DFT results

Ca2SF2 (P-3m1), +3% shear strain between [0001] and [1-100]; AM05; lowest optical phonon at the zone centre (negative if imaginary) 150.9 cm⁻¹
NiAuAl₂ (P3m1); PBEsol; lowest optical phonon at the zone centre (negative if imaginary) 72.27 cm⁻¹; resistivity from phonons at 300 K (in the basal plane) 12.99 μΩ cm; resistivity from phonons at 300 K (along c) 14.26 μΩ cm; electron-phonon coupling constant λ 0.438; electrons' mean free path at 300 K 8.440 nm
Ba₃As₂O₈ (R-3m), with the lattice vectors of Ba₃Ta₂O₈; r2SCAN; lowest optical phonon at the zone centre (negative if imaginary) 30.21 cm⁻¹; mean electronic relative permittivity 3.147; long-wavelength refractive index (mean over directions) 1.774; birefringence (extraordinary less ordinary index) 0.017
AlVO4 (Fd-3m); HSE06; lowest optical phonon at the zone centre (negative if imaginary) 153.6 cm⁻¹